An ultrathin sheet of CoPtSe4 was studied in HSE06, where its E_vac − EF equals 6.07 eV. A neutral Ru-on-Rh antisite in RuRh2Pt6 in C2/m (36-atom cell) was studied in HSE06, where its electronic density of states near the Fermi level (within about 0.4 eV) equals 1.015 states/eV per atom. V_N⁰ in Cr3N2 in R-3c (40-atom cell) was studied in PBEsol, where its average outward relaxation of the first-neighbor shell around the defect equals -0.056 Å and its greatest distance moved by any host atom equals 0.086 Å. the CoTi2Si2(1 0 0) surface in P4/mbm (8.8 Å film) was studied in PBEsol, where its electronic density of states near the Fermi level (within about 0.2 eV) equals 0.594 states/eV per atom. the Ga-III(1 1 0) surface in I4/mmm (18.0 Å film) was studied in PBEsol+D3 (remark: doubtful: it includes the strain energy of another functional's geometry), where its surface energy equals 0.91 J/m². As measured, Ga (Cmce) has a mean surface energy of 0.767 J/m² (283 to 293 K). the Ba2ScO4(1 0 0) surface in I4/mmm (10.3 Å film) was studied in WC, where its electronic density of states near the Fermi level (within about 0.2 eV) equals 1.137 states/eV per atom. Fe_Al⁰ (next to 6 Co and 2 Fe) in FeCo5Al6 in Cmmm (36-atom cell) was studied in PBEsol, where its average outward relaxation of the first-neighbor shell around the defect equals -0.021 Å and its greatest distance moved by any host atom equals 0.039 Å. Zr substituting for Ti (3-fold site) in Ti8SiC3 in R-3m (1 in 16) was studied in MS-B86bl (remark: doubtful: it includes the strain energy of another functional's geometry), where its ΔE_sub equals -0.47 eV. Within MACE-MPA-0 (machine-learned potential), ordered In0.4Al0.6P0.6As0.4 in Imm2 is found to have a θD^el of 344.5 K. Within SevenNet-l3i5 (machine-learned potential), v_S⁰ (site 5 of 5) in TiSn3S5Se3 in P1 (24-atom cell, from the pure elements) (remark: doubtful: it includes the strain energy of another functional's geometry) is found to have a defect formation enthalpy ΔHf of 1.01 eV. Co substituting for Ti in karrooite (MgTi2O5) in Cmcm (1 in 12) was studied in PBEsol, where its total spin magnetic moment of the cell equals 1 μB and its largest local spin magnetic moment μ_spin equals 0.726 μB. Within r2SCAN+rVV10+SOC, the CaPtH4(0 0 1) surface in Immm (10.2 Å film) is found to have a VBM depth below vacuum of 6.16 eV. Within PBEsol, FeCo4Pt5 in Pmmm is found to have a unit-cell parameter a of 2.660 Å, a b of 3.672 Å, a unit-cell edge length c of 13.32 Å, a density ρ of 16.17 g/cc, an average nearest-neighbor distance of 2.624 Å and an average distance from Pt to its 12 nearest neighbors of 2.640 Å. Within HSE06, P_i⁰ in SrRh2P2 in I4/mmm (25-atom cell, from the pure elements) (remark: doubtful: it includes the strain energy of another functional's geometry) is found to have a defect formation enthalpy ΔHf of 1.10 eV. Within B3LYP, LiTl2FeF6 in Fm-3m is found to have a computed largest energy gap near the Fermi level of 3.832 eV, a computed HOMO-LUMO gap of 3.832 eV and a largest local spin magnetic moment μ_spin of 4.215 μB. The (100) surface of Rb2CdF2Cl2 in I4/mmm (4.6 Å film) was studied in r2SCAN+D3(BJ)-ATM, where its electron affinity equals 1.90 eV. Within r2SCAN, Mg3La4Ge in P4/mmm is found to have a formation energy per atom of -0.31 eV/atom. Within LDA, an ultrathin sheet of PbZnSeTe in P3m1 (2 layers) is found to have a computed energy gap of 0.47 eV. Cd_In (site 2 of 2) in Mg12PtIn3 in P4/mmm (1 in 6) was studied in revTPSS, where its electronic density of states near the Fermi level (within about 0.4 eV) equals 0.415 states/eV per atom. Within PBEsol, the Pt2GeBi(0 1 0) surface in Pbcm (3.6 Å film) is found to have a surface energy of 0.85 J/m². Within HSE06, the Rh2CoAl(1 1 0) surface in Fm-3m (6.3 Å film) is found to have a computed energy gap of 0.00 eV. Ru substituting for Fe in Zr3Fe in Cmcm (1 in 6) was studied in MACE-MPA-0 (machine-learned potential), where its ΔE_sub equals -0.49 eV. Within LDA, a neutral As vacancy in CrAs2 in Pnn2 (36-atom cell) (remark: doubtful: the moment doesn't fit the electron count, so bands are partly filled on this k-mesh) is found to have a total spin magnetic moment of the cell of 0.846 μB and a largest local spin magnetic moment μ_spin of 2.758 μB. A neutral O vacancy in LaTiO3 in R-3c (30-atom cell, from the pure elements) was studied in HSE06 (remark: doubtful: it includes the strain energy of another functional's geometry), where its defect formation enthalpy ΔHf equals 5.48 eV. Within PBEsol, a slab model of the (110) surface of TiRuRhZn (about 9 Å thick, with Co for the outermost Rh) is found to have an electronic density of states near the Fermi level (within about 0.2 eV) of 0.809 states/eV per atom. Within PBEsol, GdZnSn2 in P4/nmm is found to have a polycrystalline transverse sound velocity of 2.162 km s⁻¹ and a θD^el of 252.7 K. Within TASK, Rb2TeBr2Cl2I2 in C2/m (remark: doubtful) is found to have an effective mass of electrons of 0.78 m_0. EuPdP in P6_3/mmc was studied in HSE12, where its computed energy gap equals 0.00 eV. Within HSE06, Pb6SSe3Te2 in P4mm is found to have a computed largest energy gap near the Fermi level of 0.848 eV and a computed HOMO-LUMO gap of 0.848 eV. Within PBEsol, Ca3W2N6 in I4/mmm is found to have a formation energy per atom of -1.03 eV/atom. Ag_Ge (site 4 of 4) in ordered GeS0.25Se0.75 in P2_1 (1 in 16) was studied in LDA (remark: doubtful: it includes the strain energy of another functional's geometry), where its ΔE_sub equals 0.85 eV. Within HSE12, Zn_Ag (site 1 of 2) in Ag2SiS3 in Cc (1 in 12) is found to have a computed largest energy gap near the Fermi level of 1.216 eV, a computed HOMO-LUMO gap of 1.030 eV, a total spin magnetic moment of the cell of 0.999 μB and a largest local spin magnetic moment μ_spin of 0.226 μB.